First-principles data

1. Ta3Ni in Pm-3n: v2-sregTM density of states within about 0.4 eV of the Fermi energy 1.024 states/eV per atom
2. CdZn2S3 in Cmc21: DD-r2SCANH calculated electronic band gap 3.4 eV
3. monoclinic Sc5Ga2N7 (1 0 0) in C2/m, #12, t_film = 9.8 Å: DFT (LDA) electron affinity χ 4.3 eV
4. tetragonal Ti3FeIr2 (1 1 0) in P4/mmm, #123, t_film = 6.2 Å: DFT (r2SCAN) nearest-neighbor distance averaged over all atoms 2.562 angstrom, slab thickness d between the centres of the outermost atoms 4.801 angstrom, shortest interatomic distance 2.452 angstrom